| Crystal | Symmetry | Method | Remark | Result |
|---|---|---|---|---|
| Cu3 Mo2 O12 W2 Y1 | C2/m | r2SCAN meta-GGA | - | density 7.814 g/cm³; mean distance to the nearest neighbour 2.000 Å; lattice constant a 10.62 Å; lattice constant b 7.539 Å; lattice constant c 7.599 Å; β of the conventional cell 133.9 ° |
| Mo8 Nb2 Ta1 | C2/m | r²SCAN+rVV10 | doubtful: it includes the strain energy of another functional's geometry | formation energy -0.10 eV/atom |